Within r2SCAN+rVV10, a free-standing (001) film of 10 cation layers cut from rutile (P42/mnm) TiO2 (2×2 cell, with 8 HF taken up on each face per 84 Å² cell) (remark: not checked against measurements; sensitive to the arrangement of H) is found to have an average cation–OH bond length for OH coordinated to 2 cations on the lower-vacuum-level face of 2.00 angstrom, a mean Bader charge on OH coordinated to 2 cations on the lower-vacuum-level side of -0.59 e, a ⟨d(H2O–cation)⟩ for H2O bound to 1 cation (lower-vacuum-level surface) of 2.11 angstrom and a mean Bader charge on H2O coordinated to 1 cation on the lower-vacuum-level side of 0.08 e.